Calculations on InGaO₃ (space group Cm, #8) (biaxially strained by -0.8% in the (010) plane) with PET-MAD-S 1.6 (machine-learned potential) yield a strain-induced change in total energy of 1.314 meV per atom and an average of the two in-plane principal stresses (tension taken as positive) of -2.171 GPa.
With DFT (LDA), we obtain for MoCo₂ (space group Fd3̄m, #227) (+1.5% strain along [001], no Poisson relaxation) (remark: doubtful) a strain-induced change in total energy of 3.665 meV per atom and a uniaxial stress (tension positive) of 6.891 GPa.
Calculations on TiMoN₂ (space group Cc, #9) (biaxially strained by +1.5% in the (100) plane) with PET-OMat-S (machine-learned potential) yield a strain-induced change in total energy of 8.140 meV per atom and an average of the two in-plane principal stresses (tension taken as positive) of 8.418 GPa.
Calculations on Ca₄PBiO (space group I4mm, #107) (biaxially strained by +1% in the (100) plane) with optB88-vdW yield a strain-induced change in total energy of 1.602 meV per atom and an average of the two in-plane principal stresses (tension taken as positive) of 1.067 GPa.